Simulation summary

RPBE run on Mn diffusion along the Σ13 (431)[-111] symmetric tilt grain boundary in fcc Cu (remark: the same calculation in r2SCAN missed its lab check) finished: diffusion barrier of the Mn_CuV_Cu pair along [-111] = 1.21 eV, diffusion barrier of the Mn_CuV_Cu pair along [2-57] = 1.21 eV